scheelite HoVO<sub>4</sub> / r²SCAN / energy separation ΔE to the next valence band: 0.00 eV